Calculated properties

According to DFT-PBEsol, Ir35Si65 with an amorphous structure (amorphized by a melt-quench cycle) (remark: a learned potential made the glass) has a shortest distance from Ir to the nearest Ir of 2.69 Å, a shortest distance from Ir to the nearest Si of 2.26 Å and a shortest distance from Si to the nearest Si of 2.27 Å.

According to DFT-PBEsol, antisite disorder in Ir1 Si1 (Pnma) (S_LRO = 0.76, versus 1 for the ordered crystal and 0 for random site occupancy) (remark: the lattice partly rebuilt itself on relaxing; a cell changed shape, which a film might not allow) has a shortest distance from Ir to the nearest Ir of 2.47 Å, a shortest distance from Ir to the nearest Si of 2.26 Å and a shortest distance from Si to the nearest Si of 2.31 Å.

According to DFT-PBEsol, randomly placed Ir vacancies in Al1 Ir1 (Pm-3m) (6% of Ir sites, equivalent to 2.8 per 100 total lattice sites) has a shortest distance from Ir to the nearest Ir of 2.92 Å, a shortest distance from Ir to the nearest Al of 2.52 Å and a shortest distance from Al to the nearest Al of 2.71 Å.